Computed values

r²SCAN run on an As vacancy with added O near the interface of Al2O3 on As-terminated GaAs(001), 0.7 Å into the GaAs from interface 1, the upper As-terminated (001) face of GaAs against Al2O3 (remark: one site in one model; includes a wider rearrangement of the stack; the defect moves or rebonds away from this site; not checked against measurements) finished: passivation reaction energy E_r (products minus reactants) using O₂ molecules as the reference, with the Fermi level halfway between the GaAs band edges = -5.00 eV, passivation reaction energy (negative if exothermic) from H2O, releasing H2 (Fermi level at mid-gap of GaAs) = -2.52 eV